Q: What does rev-vdW-DF2 give for the band of the As-H stretch of AsH2 bonded to Si (the higher in wavenumber of 2 such; one mode per cell) at the reacting site after the step AsH3(g) → AsH2* + H* (at neighbouring atoms of two dimers in one row (bare Si and bare Ge)) on clean Si(001)-2×1 (2.4 nm² cell) (remark: not checked against measurements; the product may have lower forms)?
A: The IR band intensity per simulation cell (electric field along the surface normal) is 3.5 km/mol.

Task: estimate the DFT-PBEsol result for the band of the antisymmetric N-H stretch of hydrogen-bonded NH2 bonded to Al (one mode per cell) at the reacting site after the step N-H* + Hf(NMe2)4 → N-Hf(NMe2)3* + HNMe2 on AlN(10-10), with one NH2 on each top Al and one H on each top N (0.9 nm² cell) (remark: not checked against measurements; the product may have lower forms).
Answer: IR band intensity per simulation cell (electric field along the surface normal) 7.3 km/mol

Q: What does DFT-PBEsol give for the band of the antisymmetric Si-H stretch of SiH3 bonded to Si (one mode per cell) at the reacting site after the step SiH4(g) → SiH3* + H* (at the two atoms of one dimer (bare Si and bare Si)) on clean Si0.75Ge0.25(001)-2×1 (2.4 nm² cell) (remark: not checked against measurements; the product may have lower forms)?
A: The IR band intensity per simulation cell (electric field along the surface normal) is 0.8 km/mol.

Task: estimate the DFT-PBEsol result for the band of the C-H stretch of CH3 bonded to N (mixed with the symmetric C-H stretch of CH3 bonded to N; the 3rd highest in wavenumber of 3 such; 2 modes per cell) at the reacting site after the step N-H* + Hf(NMe2)4 → N-Hf(NMe2)3* + HNMe2 on β-Si3N4(0001) covered with NH2 (6.0 nm⁻²) and NH (6.0 nm⁻²) (1.5 nm² cell) (remark: not checked against measurements; the product may have lower forms).
Answer: IR band intensity per simulation cell (electric field along the surface normal) 6.2 km/mol

Task: estimate the r2SCAN+rVV10 result for the band of the Hf-Cl stretch of Cl bonded to Hf (mixed with the skeletal bend at Hf bonded to three Cl and three O; skeletal bend at Hf bonded to Cl and six O; one mode per cell) at the reacting site after the step O-H* + HfCl4 → O-HfCl3* + HCl on hydroxylated monoclinic HfO2(-111) slab carrying 2.3 bridging and 2.3 terminal OH groups per square nanometer (1.3 nm² cell) (remark: not checked against measurements; the product may have lower forms; less sure, as it couples to atoms that were held).
Answer: IR band intensity per simulation cell (electric field along the surface normal) 21 km/mol

Q: What does DFT-PBEsol give for the band of the antisymmetric N-C stretch of CH3 bonded to N (mixed with the skeletal bend at Hf bonded to three N and O; 3 modes per cell) at the reacting site after the step O-H* + Hf(NMe2)4 → O-Hf(NMe2)3* + HNMe2 on Ge(100)-(2×1), with one OH and one H on each dimer, and every OH on the same side of the row (1.3 nm² cell) (remark: not checked against measurements; the product may have lower forms)?
A: The IR band intensity per simulation cell (electric field along the surface normal) is 41 km/mol.

Q: What does DFT-PBEsol give for the band of the Si-O stretch of OH bonded to Si (mixed with the motion of the slab's own bonds; one mode per cell) at the reacting site before the step O-H* + HfCl4 → O-HfCl3* + HCl on dried a-SiO2 surface (strained, exposed Si, 1.4 free OH nm⁻²) (1.5 nm² cell) (remark: not checked against measurements; one small patch, and a learned potential made the glass)?
A: The IR band intensity per simulation cell (electric field along the surface normal) is 20 km/mol.

Task: estimate the rev-vdW-DF2 result for the band of the umbrella of CH3 bonded to C (one mode per cell) at the reacting site after the step EtSH → SEt* + H* (EtSH dissociates at a bond to H) on clean Cu(111) surface (0.9 nm² cell) (remark: not checked against measurements; the product may have lower forms).
Answer: IR band intensity per simulation cell (electric field along the surface normal) 0.1 km/mol

Task: estimate the r2SCAN+rVV10 result for the band of the bend of OH bonded to two Al (the highest in wavenumber of 3 such; one mode per cell) at the reacting site before the step O-H* + SiCl4 → O-SiCl3* + HCl on OH-terminated α-Al2O3(0001) with 15.3 bridging OH nm⁻² (1.4 nm² cell) (remark: not checked against measurements).
Answer: IR band intensity per simulation cell (electric field along the surface normal) 2.7 km/mol